{"formula": "(10-10) hexagonal La3RhNi2Sn3 surface", "sg": "No. 189", "case": "6.4 Å thick layer", "xc": "BEEF-vdW", "remark": "doubtful: it includes the strain energy of another functional's geometry", "E_surf [J m-2]": 1.1}
{"formula": "(010) monoclinic KAs2 surface", "sg": "No. 12", "case": "10.9 Å thick layer", "xc": "vdW-DF-cx", "remark": "doubtful: it includes the strain energy of another functional's geometry", "E_surf [J m-2]": 0.5}
{"formula": "(100) orthorhombic Mg3Y2Co2 surface", "sg": "No. 65", "case": "5.6 Å thick layer", "xc": "HSE06", "remark": "doubtful: it includes the strain energy of another functional's geometry", "E_surf [J m-2]": 1.2}
{"formula": "VMo4GeSi2", "sg": "I4/mcm", "case": "(101) surface, 8.6 Å film", "xc": "HSE06", "remark": "doubtful: it includes the strain energy of another functional's geometry", "E_surf [J m-2]": 2.3}